formula & case & functional & remark & Bader charge of As (ground state) [e] & Bader charge of As (with the core hole, counting its charge) [e] \\
\hline
clean GaAs(110) & surface As atom (bonded to 3 Ga, and to In of the adsorbate; 0.2 Å below the adsorbate-free surface's top heavy atom) beside reacted InMe3 (split into C2H6In (on As) and CH3 (on Ga)), adsorbed at a surface density of 0.74 × 10¹⁴ per cm² & r2SCAN on r2SCAN+rVV10 geometries & other products may be lower & -0.78 & -0.80 \\